elementary step CCHCHCHCO* → CCHCHCHC* + O* on O-covered Rh(111) with 7.9 preadsorbed O atoms per nm², 1.01 nm² cell; rev-vdW-DF2 (remark: this method missed its lab check on clean surfaces' barriers; the layer rearranges into a higher form than its reference, and a lower one may exist; the barrier may be too high, as the path starts above the reactants' lowest state; the search may have missed a lower arrangement of the layer); ETS − EIS, with the adsorbed reactant as initial state 2.04 eV; reverse activation energy relative to the separately adsorbed products 1.33 eV
Ta(CH3)NCl2(ads) on nitrogen-terminated ε-TaN(10-11); RPBE//rev-vdW-DF2 (remark: the same calculation in rev-vdW-DF2 missed its lab check); energy of formation from Ta(s), CH4(g), HCl(g), NH3(g) and H2(g) -3.69 eV
m-hafnium oxide, H_i–N_i pair, net spin 0 μB at charge +2 and 1 μB at charge +1, in a metastable form at charge +2; DFT (r2SCAN) (remark: a lower electronic state was found; one charge is never the lowest (negative U); from an extrapolated curve; such values missed their lab check); Franck–Condon shift dFC in charge state +1, from the geometry of charge state +2 4.36 eV
the gas-phase dissociation TaF4(OSiMe3)⁻ → TaF3(OSiMe3)⁻ + F; ωB97M-V//ωB97X-D3(BJ) (remark: not checked against measurements); dissociation energy at 0 K 5.27 eV
aqueous-phase Si–O bond-breaking reaction between H3PO4 and SiF3-OH, 3 further explicit waters, etchant at 1 mol/L, associative path; ωB97M-V/C-PCM//B3LYP-D4 (remark: this method missed its lab check; in ωB97M-V/SMD it lies below a neighboring minimum, so is no barrier from that side); G_rel of the 3rd TS (H transfer, T = 25 °C, zero at separated reactants) 18.3 kJ/mol
amorphous Ga-Zn-O with Ga:Zn = 1:5, O atom (neighbours Ga at 1.84 Å (which has 3 O), Zn at 1.98 Å (4 O), Zn at 2.01 Å (4 O), Zn at 2.26 Å (5 O); 2.86 Å from the defect) at an O vacancy (charge 0; the missing O was bonded to 2 Ga and 1 Zn; nearest metals Ga at 1.4 Å, Ga at 1.6 Å, Zn at 1.7 Å, Zn at 3.3 Å and Zn at 3.4 Å); DFT (r2SCAN) (remark: such values missed their lab check; a learned potential made the glass); C_Q(¹⁷O) 3.55 MHz; quadrupolar asymmetry parameter ηQ 0.21
bare TiN(100) versus amorphous SiO2 with 4.1 OH per nm², initial uptake of bis(ethylbenzene)molybdenum with no inhibitor, precursor at 10 Pa; transition-state theory on optB88-vdW//r2SCAN+rVV10 (no better than guessing on published processes) (remark: r2SCAN+rVV10 missed its lab check on sticking probabilities; first steps on ideal surfaces, not a film's selectivity; one patch of a glass that a learned potential made; the limits are for a further step that takes 1 s or no time; the slab has a lower form; this approach missed its lab check on selectivity; uptake on SiO2 is rough; uptake on TiN(100) may be too high); lower limit of log10 of the uptake rate on TiN(100) over that on SiO2 at 150 °C -3.6; lower limit of log10 of the uptake rate on TiN(100) over that on SiO2 at 250 °C -2.0; lower limit of log10 of the uptake rate on TiN(100) over that on SiO2 at 350 °C -1.7; upper bound on log10(r_TiN(100)/r_SiO2) at 150 °C 3.2; upper bound on log10(r_TiN(100)/r_SiO2) at 250 °C 2.3; upper bound on log10(r_TiN(100)/r_SiO2) at 350 °C 4.2
polar orthorhombic Hf0.5Zr0.5O2 (space group 29) with cation-site Ca at 3.12% and compensating O vacancies on 1.56% of the O sublattice, (001) film at -2% biaxial strain, one quasi-random Zr16Hf15CaO63 cell; r2SCAN+rVV10 (remark: not checked against measurements); mean static dielectric constant at fixed strain 21.7; κ along the surface normal of the film (static, fixed strain) 24.3; ε∞ (mean) 4.85; static relative permittivity εr along the long axis a at constant strain 18.7; εb at fixed strain (static) 22.0; static dielectric tensor component ε33 at fixed strain, with 3 along the polar axis c 24.3
Cl in place of one Pt atom 4.6 Å below the Pt(111) surface; rev-vdW-DF2 (remark: this method missed its lab check on pure metals); ΔE for host + HCl(g) → host with Cl replacing one Pt + ½ H2(g) + Pt(s) 3.27 eV
adsorbate-free Ir(111), N atom (bonded to N, and to Ir of the surface) of intact adsorbed N2, coverage 0.98 per nm²; RPBE ΔSCF on r2SCAN+rVV10 geometries (remark: not checked against measurements); N 1s binding energy shift relative to N bonded to N in gas-phase N2, after adding the work function of the adsorbate-free surface -3.88 eV
clean ruthenium (0001) surface, HfCl4 adsorbed on a full inhibitor layer of benzotriazole (bound by benzotriazole → C6H5N3*; 1.9 per nm²), 1.57 nm² cell, gas at 10 Pa; transition-state theory on r2SCAN+rVV10 (remark: not checked against measurements; with estimated vibrations); log10(θ) at adsorption-desorption equilibrium for the intact molecule, 250 °C, reactions ignored 0.0
clean tungsten (110) surface, reaction [C4H12NSi]* + Zr(NMe2)4 → NMe2* + [C4H12NSi]Zr(NMe2)3* (Zr(NMe2)4 = tetrakis(dimethylamido)zirconium) at a full inhibitor layer of bis(dimethylamino)dimethylsilane (bound by SiMe2(NMe2)2 → SiC4H12N* + C2H6N*; 1.3 per nm²), 1.48 nm² cell; r2SCAN+rVV10 (remark: not checked against measurements; from a constrained structure, not a true saddle); ΔE‡ relative to the separated reactants 2.12 eV; surface reaction barrier starting from the adsorbed state 2.92 eV
the aqueous oxidation of the Ge-Te bond of GeH2(OH)-TeGeH3 (a cluster model of GeTe) by H2O2, 3 further explicit waters, etchant at 1 mol/L, an alternative to the lowest path found, multistep oxidation; ωB97M-V/C-PCM//B3LYP-D4 (remark: this method missed its lab check; probably too high, as this functional overestimates saddles with a long O-O bond); free energy of activation ΔG_act (25 °C, max. rise from reactants or any prior minimum) 121.3 kJ/mol
a-InGaZnO4 at a low density of 4.75 g/cm³, O atom (bonded to 1 In, 1 Ga and 1 Zn; 3.97 Å from the defect) at an O vacancy holding one H (charge +1; as H on metal; the missing O was bonded to 1 In, 1 Ga and 1 Zn; nearest metals In at 2.0 Å, Zn at 2.0 Å, Ga at 3.4 Å, In at 3.6 Å and Zn at 4.1 Å); DFT (r2SCAN) (remark: not checked against measurements; a learned potential made the glass; without the cell's charged background, about 0.2 eV higher per unit of positive charge; with the core hole its sign may differ); initial-state oxygen 1s core-electron binding energy minus its mean value in the film without defects -0.32 eV; initial-state O 1s core-level binding energy shift relative to the same atom in the defect-free structure 0.21 eV
isolated Zn adatom on the bare GaN(10-10) surface; transition-state theory on rev-vdW-DF2 with r2SCAN+rVV10's prefactor (remark: the same calculation in r2SCAN+rVV10 missed its lab check on barriers); adatom hop rate per path along the second-easiest diffusion direction at 25 °C 54 s⁻¹; adatom hop rate per path along the second-easiest diffusion direction at 100 °C 13000 s⁻¹; adatom hop rate per path along the second-easiest diffusion direction at 250 °C 6.4e+06 s⁻¹; adatom hop rate per path along the second-easiest diffusion direction at 400 °C 2e+08 s⁻¹
amorphous SiO2 with 4.1 Si-CH3 per nm², C atom (in CH2O2; bonded to H and 2 O, and to C of the surface) of reacted HCOOH (turned into C2H5O2 (with CH3 from the slab, on Si)), coverage 0.69 per nm²; HSE06 ΔSCF on r2SCAN+rVV10 geometries (remark: its lab check passed, but had no case like this; one small patch, and a learned potential made the glass; other products may be lower); C 1s binding energy (referenced to the vacuum level of the adsorbate-free surface, calibrated to one measured line) 293.33 eV